| Formula | Case | Method | Remark | Result |
|---|---|---|---|---|
| CH3-terminated amorphous SiO2 (4.1 Si-CH3 nm⁻²) | O atom (bonded to O and Si of the surface) of adsorbed atomic O, surface concentration Γ = 0.69 nm⁻² | HSE06 ΔSCF on r²SCAN+rVV10 geometries | not checked against measurements; one small patch, and a learned potential made the glass; at best metastable, as a reacted form is lower; a bond of the surface opens; less sure, as electrons probably drifted into a level that the hole pulls down | core-level O 1s binding-energy shift (relative to O bonded to 2 H in gaseous H2O) -1.67 eV |
| amorphous InGaZnO4 | O atom (neighbours Zn at 2.09 Å (which has 5 O), In at 2.14 Å (5 O), In at 2.15 Å (4 O), In at 2.15 Å (5 O); 2.48 Å from the defect) at an O vacancy holding two H (charge 0; as two H on metals; the missing O was bonded to 3 In and 1 Zn; nearest metals Zn at 1.9 Å, In at 2.2 Å, In at 2.2 Å, In at 2.3 Å and Zn at 3.0 Å) | r²SCAN ΔSCF | not checked against measurements; a learned potential made the glass | core-level O 1s binding-energy shift (relative to its element's mean in the defect-free film) 0.19 eV |
| amorphous HfO2 on amorphous Al2O3 | O atom (bonded to 3 Hf at 2.03 to 2.24 Å; 1.8 Å from the defect's centre; 2.5 Å into the amorphous HfO2 from the interface) at an O vacancy (charge +1; spin moment 1 μB; 4.1 Å into the amorphous HfO2 from the interface) in a stack | r²SCAN ΔSCF on HSE06 geometries | atoms' shifts narrowly missed their lab check; one small model of the interface; the mean of any spin-split line; includes a wider rearrangement of the stack | core-level O 1s binding-energy shift (relative to the same atom without the defect) 0.38 eV |
| monoclinic HfO2 | Mg-C pair (Mg_{Hf}–C_{O}), charge +2, on the O site with 3 Hf at 2.04 to 2.14 Å, atom: O with 1 C at 1.31 Å, 1 Mg at 2.23 Å and 2 Hf at 2.42 to 2.63 Å, 1.3 Å from the defect | r²SCAN ΔSCF | such values missed their lab check | core-level O 1s binding-energy shift (relative to the same site in the perfect crystal) 2.85 eV; core-level O 1s binding-energy shift (relative to the mean over O's sites in the perfect crystal) 2.60 eV; initial-state part of the O 1s shift (relative to the same site in the perfect crystal) 2.54 eV; final-state (screening) part of the O 1s shift (relative to the same site in the perfect crystal) 0.31 eV |
| amorphous indium-gallium oxide (1:5 In:Ga) | O atom (neighbours Ga at 1.80 Å (which has 4 O), Ga at 1.91 Å (6 O), Ga at 1.94 Å (6 O)), quenched sample no. 2, free of defects | HSE06 ΔSCF on r²SCAN geometries | not checked against measurements; a learned potential made the glass | core-level O 1s binding-energy shift (relative to its element's mean in the defect-free film) -0.38 eV |
| amorphous Ga-Zn oxide (Ga:Zn = 1:2) | O atom (neighbours Ga at 1.84 Å (which has 4 O), Zn at 1.87 Å (4 O), Zn at 1.99 Å (4 O); 2.63 Å from the defect) at an O vacancy (charge +2; the missing O was bonded to 1 Ga and 2 Zn; nearest metals Zn at 2.1 Å, Ga at 2.5 Å, Zn at 2.5 Å, Ga at 2.6 Å and Ga at 3.7 Å) | r²SCAN ΔSCF | not checked against measurements; a learned potential made the glass; without the cell's charged background, about 0.2 eV higher per unit of positive charge | core-level O 1s binding-energy shift (relative to its element's mean in the defect-free film) 0.25 eV |
| a-InGaZnO (In:Ga:Zn = 4:2:3) | O atom (neighbours Ga at 1.87 Å (which has 4 O), Zn at 2.04 Å (4 O), In at 2.19 Å (6 O), In at 2.23 Å (6 O); 2.38 Å from the defect) at interstitial H (charge -1; as H on metal; nearest metals In at 1.8 Å, Zn at 1.8 Å, Ga at 2.8 Å, In at 2.9 Å and Zn at 3.0 Å) | r²SCAN ΔSCF | not checked against measurements; a learned potential made the glass; usually not the lowest form at this charge; without the cell's charged background, about 0.2 eV higher per unit of positive charge | core-level O 1s binding-energy shift (relative to its element's mean in the defect-free film) 0.17 eV |
| amorphous ZrO2 on amorphous Al2O3 | O atom (bonded to 1 H at 0.98 Å and 2 Al at 1.77 to 1.92 Å; bonded to the added H; 2.6 Å into the amorphous Al2O3 from the interface) at interstitial H (charge +1; 1.6 Å into the amorphous Al2O3 from the interface) in a stack | r²SCAN ΔSCF on HSE06 geometries | atoms' shifts narrowly missed their lab check; one small model of the interface; includes this model's interface dipole | core-level O 1s binding-energy shift (relative to the mean line inside the amorphous ZrO2 without the defect) 2.81 eV |
| Al2O3 on Al0.25Ga0.75N(0001) | O atom (bonded to 3 Al at 1.76 to 1.86 Å; 2.5 Å from the defect's centre; 2.9 Å into the amorphous Al2O3 from the interface at the N face (000-1) of Al0.25Ga0.75N) at an O vacancy (charge +2; 1.1 Å into the amorphous Al2O3 from the interface at the N face (000-1) of Al0.25Ga0.75N) in a stack | PBEsol ΔSCF on HSE06 geometries | atoms' shifts narrowly missed their lab check; one small model of the interface; the glass has partly ordered; includes a wider rearrangement of the stack | core-level O 1s binding-energy shift (relative to the mean line inside the amorphous Al2O3 without the defect) 1.08 eV; initial-state part of the O 1s shift (relative to the mean line inside the amorphous Al2O3 without the defect) 0.98 eV; final-state (screening) part of the O 1s shift (relative to the mean line inside the amorphous Al2O3 without the defect) 0.10 eV |
| SiO2 on Si(001) | O atom (bonded to 2 Si at 1.62 to 1.63 Å with an angle of 128°; 2.9 Å from the defect's centre; 2.1 Å into the amorphous SiO2 from the interface) at an O dangling bond (backed by one Si) with F in place of the O (charge 0; 3.9 Å into the amorphous SiO2 from the interface) in a stack | HSE06 ΔSCF | atoms' shifts narrowly missed their lab check; one small model of the interface | core-level O 1s binding-energy shift (relative to the mean line inside the amorphous SiO2 without the defect) -0.53 eV |
| monoclinic HfO2(010) between TiN(001) electrodes | added O atom (bonded to 2 Hf at 2.02 to 2.10 Å and 1 Ti at 2.07 Å; 2.1 Å into the monoclinic HfO2(010) from the electrode's outer plane) at interstitial O (2.1 Å into the monoclinic HfO2(010) from the electrode's outer plane) in a stack | PBEsol ΔSCF on r²SCAN geometries | atoms' shifts narrowly missed their lab check; one small model of the interface; the stack has a lower, rebuilt form; includes a wider rearrangement of the stack; atoms move off their sites; the shift's zero is unsure by a few tenths of an eV | core-level O 1s binding-energy shift (relative to the mean line 3 to 5.5 Å from the metal in the monoclinic HfO2(010) without the defect) -0.72 eV; initial-state part of the O 1s shift (relative to the mean line 3 to 5.5 Å from the metal in the monoclinic HfO2(010) without the defect) -0.47 eV; final-state (screening) part of the O 1s shift (relative to the mean line 3 to 5.5 Å from the metal in the monoclinic HfO2(010) without the defect) -0.25 eV |
| amorphous gallium-zinc oxide (5:1 Ga:Zn) | O atom (neighbours Ga at 1.77 Å (which has 4 O), Ga at 1.79 Å (4 O)), quenched sample no. 2, free of defects | HSE06 ΔSCF on r²SCAN geometries | not checked against measurements; a learned potential made the glass | core-level O 1s binding-energy shift (relative to its element's mean in the defect-free film) -0.92 eV |